We ran r2SCAN on a N interstitial (Nᵢ) in 3C-silicon carbide (space group F4̄3m) and found that its N–C nearest-neighbour bond length for charge 0 is 1.39 angstrom.